DFT results

## Sn2Pt2TaY (I-42d, No. 122), compare: mixture
GGA-PBEsol results
V_0 (PBEsol): 21.43 Å³ per atom
PBEsol formation energy: -0.841 eV/atom

## Al2Ga2Ba (I4/mmm, No. 139)
r²SCAN results
mean atomic volume: 22.4 Å³ per atom

## TaZn3La3SrBa4O15 (P63mc, No. 186)
r²SCAN results
shear modulus of elasticity: 53 GPa
elastic modulus (E): 135 GPa

## BeSiP2 (I-42d), temperature: 300
r²SCAN results
κ_ph ∥ c (300 K, BTE, r2SCAN): 131.80 W/(m·K)

## CuLiO2 (Fd-3m, No. 227)
r2SCAN+U results
E_f: -1.25 eV/atom

## Re3Si4Te3 (Im-3m)
HSEsol results
calculated direct gap E_g^dir: 1.20 eV
calculated band gap including spin-orbit coupling: 0.93 eV
crystallographic density D_x: 9.97 g/cm³

## MoZr2 (P-3m1, No. 164)
r2SCAN+D4 results
bulk modulus B: 127 GPa

## ZrSnO4 (Pmn21)
r²SCAN results
crystallographic density D_x: 6.06 g/cm³
formation energy ΔE_cp relative to the most competing phases: 39 meV per atom
cohesive energy of the solid: 6.15 eV/atom

## TiFeBiPbO6 (R3, No. 146)
r2SCAN+U results
maximum longitudinal piezoelectric stress coefficient: 6.06 C/m2
maximum longitudinal piezoelectric coefficient d_33: 138.0 pC/N
largest shear piezoelectric strain constant: 279.9 pC/N
d_h: 33.5 pC/N
lowest principal piezoelectric d coefficient (E ∥ polar axis): 4.4 pC/N
largest thin-film transverse piezoelectric coefficient e31,f: 8.15 C/m2

## LiCaN4 (P4/mmm)
r²SCAN results
rms electron velocity at the Fermi level: 4.17 10⁵ m/s

## Pt4PdS5(010) slab (Cccm, No. 66)
r²SCAN results
γ_surf: 0.98 J/m^2

## AuCu6Pt (Fm-3m, No. 225)
r²SCAN results
mean atomic volume: 12.7 Å³ per atom

## NaAlSi6OC4N14 (P21, No. 4)
PBE0 results
remark: without LO-TO splitting
top zone-centre optical mode: 2413 1/cm

## WV2O8 (P212121, No. 19), temperature: 300
r2SCAN+U results
lattice thermal conductivity along the most conductive direction at 300 K (BTE, r2SCAN+U): 1.68 W/(m·K)
average κ_L at 300 K without isotope scattering (r2SCAN+U, phonon BTE): 1.45 W/(m·K)
Γ_4ph/Γ_total of heat-carrying phonons at 300 K (r2SCAN+U, BTE): 21.8 %
thermal-conductivity-weighted median phonon mean free path Λ_50 at 300 K (Boltzmann transport, r2SCAN with Hubbard U): 1.5 nm
κ_ph,a (300 K, r2SCAN+U BTE): 1.68 W/(m·K)
r2SCAN+U phonon thermal conductivity in the b direction at 300 K from the Boltzmann transport equation: 1.37 W/(m·K)

## Al2Y6C (Fm-3m, No. 225)
r²SCAN results
crystallographic density D_x: 4.36 g/cm³
formation energy ΔE_cp relative to the most competing phases: 30 meV per atom
cohesive energy of the solid: 4.77 eV/atom
density of states at the Fermi energy: 0.76 per eV per atom

## SnMgCs2Te4 (I-42m, No. 121), temperature: 300, mass of: Cs, mass: 204.4
Boltzmann equation in r2SCAN+rVV10, with Cs's mass set to 204.4 results
κ_l,avg (300 K, BTE, r2SCAN, mass of one element modified): 0.97 W/(m·K)
lattice thermal conductivity along the most conductive direction at 300 K (BTE, r2SCAN, atomic mass of one element changed): 1.45 W/(m·K)
lowest directional κ_L at 300 K (r2SCAN, phonon BTE, mass of one element altered): 0.72 W/(m·K)
r2SCAN-BTE phonon thermal conductivity anisotropy factor (highest/lowest direction) at 300 K after changing the atomic mass of one element: 2.01
direction-averaged κ_L at 300 K without isotope scattering (r2SCAN phonon BTE, modified atomic mass for one element): 0.98 W/(m·K)
mean fractional linewidth ⟨Γ/ω⟩ at T = 300 K from the phonon BTE (r2SCAN, one element assigned a different mass): 2.28 %

## SnCa4Te5 (I4/mmm, No. 139)
r2SCAN+rVV10 results
crystallographic density D_x: 4.75 g/cm³
formation energy ΔE_cp relative to the most competing phases: 9 meV per atom
cohesive energy of the solid: 4.07 eV/atom

## Ti3TaN4 (Pm-3m), spin-orbit: if heavy
derived from Eliashberg theory (on r2SCAN's linear response, with PBEsol's spin-orbit correction) results
clean-limit depairing current density: 398 MA/cm²

## LaCuSbO (P4/nmm)
r2SCAN+rVV10 results
shear modulus of elasticity: 26 GPa
elastic modulus (E): 70 GPa

## ScCuSe2 (R3m, No. 160), temperature: 300
Boltzmann equation in PET-MAD, on a structure that the potential relaxed and DFT didn't results
proportion of lattice thermal conductivity due to interband phonon tunnelling at 300 K (Boltzmann transport, machine-learned interatomic potential): 4.00 %
fractional four-phonon scattering rate Γ_4/Γ_tot of heat-carrying phonons at 300 K from the Boltzmann transport equation (BTE) using an ML interatomic potential: 10.0 %
phonon mean free path at 50% cumulative lattice thermal conductivity at 300 K (BTE, machine-learning potential): 46.7 nm
300 K lattice thermal conductivity (LTC) along a from the Peierls–Boltzmann equation using a machine-learned potential: 3.45 W/(m·K)
bb component of the lattice thermal conductivity tensor at 300 K (BTE with MLIP force constants): 3.45 W/(m·K)
lattice thermal conductivity along the c axis at 300 K (BTE, MLIP): 2.90 W/(m·K)

## V3Bi5O15 (P1, No. 1)
r2SCAN+U results
crystallographic density D_x: 7.33 g/cm³
formation energy ΔE_cp relative to the most competing phases: 8 meV per atom

## U3BaK4O12 (Fmm2, No. 42)
r2SCAN+rVV10 results
E_f: -3.00 eV/atom

## V4SnGa2O10F2 (Cm, No. 8)
r2SCAN+U results
E_f: -2.38 eV/atom

## PaCoGe (F-43m)
r²SCAN results
E_f: -0.52 eV/atom

## TaTc (Pm-3m), (110) surface
r²SCAN results
γ_surf: 3.23 J/m^2

## TiAlYSrO6 (R3, No. 146)
r²SCAN results
mean atomic volume: 11.0 Å³ per atom

## Sc4ZrAu5 (P4/m)
r²SCAN results
crystallographic density D_x: 10.73 g/cm³
cohesive energy of the solid: 4.68 eV/atom
density of states at the Fermi energy: 0.617 per eV per atom

## Ga2GeS (I-42d), (102) surface
r²SCAN results
γ_surf: 0.72 J/m^2

## Al5CuRe8 (P4/mmm, No. 123)
r²SCAN results
total magnetic moment per atom: 0.00 Bohr magnetons per atom

## Rb2Mn3S4 (Ibam), temperature: 300
HSE results
four-phonon scattering fraction for heat-carrying phonons at 300 K (BTE, HSE06): 18.0 %
cutoff MFP giving half of the total lattice thermal conductivity at 300 K by the BTE with the HSE06 hybrid functional: 5.4 nm

## ScAuO2 (R-3m, No. 166), temperature: 300
r²SCAN results
r2SCAN Boltzmann-transport lattice thermal conductivity κ_l along the best-conducting direction at 300 K: 21.97 W/(m·K)
average LTC at 300 K excluding isotope scattering, from r2SCAN Boltzmann transport calculations: 17.68 W/(m·K)
fractional four-phonon contribution to the inverse lifetime of heat-carrying phonons at 300 K from Boltzmann transport theory at the r2SCAN level: 13.5 %
r2SCAN BTE mean free path Λ_50 at 50% thermal conductivity accumulation at 300 K: 43.3 nm
aa component of the lattice thermal conductivity tensor at 300 K (BTE with r2SCAN force constants): 15.53 W/(m·K)
κ_ph(300 K) parallel to b from the Peierls–Boltzmann equation at the r²SCAN level: 15.53 W/(m·K)

## BeLiN (P21/c, No. 14)
vdW-DF3-opt2 results
E_f: -0.97 eV/atom